Simulation summary

DFT-LDA predicts that Ca2CoPt3Si4 (space group P-4m2) has a mean density of states in a window of roughly ±0.4 eV centred on E$_{F}$ of 0.501 states/eV per atom, a spin polarisation in the vicinity of the Fermi level of 0.40 % and a highest spin moment of any atom of 0.464 Bohr magnetons. DFT (PBEsol) gives a $\mathrm{Sn_{As}}$ center (9-fold site) in monoclinic CsRb$_{3}$Cu$_{2}$As$_{2}$ (space group No. 6) (dopant: Sn, 12.5%) a cell spin magnetic moment of 1 Bohr magnetons and a highest spin moment of any atom of 0.121 Bohr magnetons. r2SCAN meta-GGA predicts that SrCaSn (space group F-43m) (remark: doubtful) has a directional harmonic mean hole mass ⟨1/m$_{h}$*⟩⁻¹ of 0.579 m_e. DFT (PBEsol) gives the (11-20) rhombohedral Mg$_{2}$Pd$_{4}$AuBi surface (space group No. 166) (film 4.5 angstroms in thickness) a WF of 4.15 eV. DFT (PBEsol) gives the (10-10) surface of Nb2PtAl3 (space group P63/mmc) (4.5 Å film) a mean density of states in a window of roughly ±0.2 eV centred on E$_{F}$ of 0.973 states/eV per atom. r2SCAN meta-GGA predicts that Sc substituting for Ta (site 2 of 2) in TaSi2C3 (space group Cm) (1 in 6) has a substitution energy of -1.39 eV. HSE06 hybrid DFT predicts that a $\mathrm{V_{B}}^{0}$ center in tetragonal Al$_{3}$B$_{2}$As$_{5}$ (space group No. 119) (supercell size: 50 atoms) has a computed largest energy gap near the Fermi level of 0.876 eV and a computed HOMO-LUMO gap of 0.000 eV. HSE06 hybrid DFT gives the (010) orthorhombic NbWMo$_{4}$ surface (space group No. 35) (film 8.9 angstroms in thickness) a mean density of states in a window of roughly ±0.2 eV centred on E$_{F}$ of 0.628 states/eV per atom. SevenNet-0 (machine-learned potential) predicts that a $\mathrm{F_{O}}$ center (site 1 of 2) in monoclinic Na$_{5}$PuO$_{6}$ (space group No. 12) (1-in-18 replacement) has a substitution energy of -1.86 eV. HSE06 hybrid DFT predicts that the (010) monoclinic BaFeN$_{3}$ surface (space group No. 12) (film 8.9 angstroms in thickness) has a computed band gap of 0.00 eV. DFT (PBEsol) predicts that monoclinic PbSn$_{5}$Se$_{6}$ (space group No. 12) has a V/N of 26.7 Å^3/atom. vdW-DF2 predicts that trigonal SrMgAl$_{3}$Si (space group No. 156) has a V/N of 22.8 Å^3/atom. PET-OMat-S (machine-learned potential) gives monoclinic Co$_{2}$Pt$_{3}$Ni$_{4}$ (space group No. 12) a V/N of 12.6 Å^3/atom. r2SCAN meta-GGA gives tetragonal La$_{2}$Rh$_{4}$Ge$_{3}$Si (space group No. 115) a cell parameter a of 4.269 Å and a c-axis length of 10.08 Å. PBEsol+SOC gives a $\mathrm{S_{Br}}$ center (next to 2 Be) in orthorhombic CsBeBr$_{3}$ (space group No. 36) (1-in-18 replacement) a computed largest energy gap near the Fermi level of 3.554 eV and a computed HOMO-LUMO gap of 0.792 eV. r2SCAN meta-GGA predicts that the (010) orthorhombic NiBi$_{3}$ surface (space group No. 62) (film 10.2 angstroms in thickness) has a WF of 4.17 eV.